crystal & space group & system & theory & result \\
\hline
Ti5C2N3 & Immm & under biaxial strain of +3% in the (001) plane & GFN1-xTB (tight binding) & strain energy 23.26 meV atom⁻¹; mean in-plane stress σ_∥ (positive = tensile) 12.36 GPa \\
NaAuS & P63/mmc & - & PET-MAD-S 1.6 (machine-learned potential) & V/N 20.7 Å³ per atom \\